Na4In2Te3 [R-3m] by r2SCAN+rVV10 → shear modulus μ 11 GPa, tensile modulus 30 GPa
AuNb4C3 [P6_3/mmc, hexagonal] by DFT (r2SCAN) → formation energy -0.57 eV atom⁻¹
ZnSb2O4 (zinc antimonite) [P4_2/mbc, tetragonal] by DFT (r2SCAN) → D_calc 5.68 g cm⁻³, energy relative to competing phases -8 meV atom⁻¹, cohesive energy Ec 4.04 eV atom⁻¹
MoSr24Si7O8 [Pm, monoclinic] by r2SCAN+rVV10 → net magnetic moment μ 0.00 μB per atom